Simulation summary

Within HSE06 ΔSCF on r²SCAN geometries, a complex of substitutional aluminum on the hafnium site and substitutional lutetium on the hafnium site in monoclinic hafnium oxide (P2<sub>1</sub>/c) (charge -2, atom: Lu with 7 O at 2.14 to 2.41 Å, part of the defect) (remark: such values missed their lab check, which had only other elements) is found to have a core-level Lu 4d binding-energy shift (relative to Lu on Hf's site at charge -1) of 0.03 eV. Within HSE, oxygen vacancy with 2 incorporated fluorine atoms near the interface of monoclinic HfO<sub>2</sub>(001) on amorphous SiO<sub>2</sub> (1.5 Å into the monoclinic HfO2 from interface 1) (remark: one site in one model; not checked against measurements) is found to have a binding energy (positive if bound) relative to 2 free F atoms (charge 0 before and after) of 12.24 eV, a binding energy (positive if bound) relative to 2 free F atoms (charge -1 before and after) of 12.07 eV, a binding energy (positive if bound) relative to 2 free F atoms (charge -2 before and after) of 11.93 eV and a binding energy (positive if bound) relative to 2 free F atoms (Fermi level at the CBM of monoclinic HfO2) of 12.07 eV. Within DD-r²SCAN, a complex of substitutional aluminum on the silicon site and a hydrogen interstitial in α-quartz silica (P3<sub>2</sub>21) (net spin 0 μB at charge 0 and 1 μB at charge -1) (remark: one charge is never the lowest (negative U); such values missed their lab check) is found to have a vertical photoionization energy (electron release from charge -1) of 8.01 eV and a vertical emission energy if radiative (hole capture at charge -1) of 2.57 eV. an individual Cu atom on the (211) surface of Mo was studied in transition-state theory on RPBE with r²SCAN+rVV10's prefactor (remark: the same calculation in r2SCAN+rVV10 missed its lab check on barriers; the prefactor is assumed, and may be tenfold off), where its rate per path of exchange with a surface atom (25 °C) equals 2.1e-14 s⁻¹, its rate per path of exchange with a surface atom (100 °C) equals 3.6e-09 s⁻¹, its rate per path of exchange with a surface atom (250 °C) equals 0.0033 s⁻¹ and its rate per path of exchange with a surface atom (400 °C) equals 6.8 s⁻¹.